Zn2InGa2 (I4/mmm); r²SCAN; elastic modulus c11: 102 GPa; elastic modulus c12: 45.2 GPa; elastic modulus c13: 32.2 GPa; elastic modulus c33: 126 GPa; elastic modulus c44: 30.1 GPa; elastic modulus c66: 14.7 GPa